{"compound": "AlInGa2P3As", "space_group": "Pm", "method": "revPBE+D3(BJ)", "orientationally averaged effective hole mass (harmonic average) [m0]": 0.205}
{"compound": "triclinic SnGeSe3S", "space_group": "P1", "method": "GGA-PBEsol", "orientationally averaged effective hole mass (harmonic average) [m0]": 0.386, "SnGeS4–SnGeSe4 mixing energy (I-4 endmembers as reference) [meV/atom]": 1.758}